First-principles data

a vacuum-separated HfO2 (112) slab containing 8 cation planes and constructed from the tetragonal structure (space group P42/nmc) (Miller indices referred to a 3.6 × 3.6 × 5.2 Å cell, 3 NH3 adsorbed per 36 Å² surface cell on each side) was studied in PBEsol on r²SCAN+rVV10 geometries (remark: not checked against measurements; the film left that phase as it relaxed, and what it became depends on the search; some molecules are loosely bound and turn easily; sensitive to the arrangement of H), where its magnitude of the difference between its faces' vacuum levels equals 0.00 eV.

an isolated slab with 8 metal-atom layers built from bulk P21/c ZrO2 in the (011) orientation (each surface carrying 3 added HF per 38 Å²) was studied in PBEsol on r²SCAN+rVV10 geometries (remark: not checked against measurements; sensitive to the arrangement of H), where its magnitude of the difference between its faces' vacuum levels equals 0.00 eV.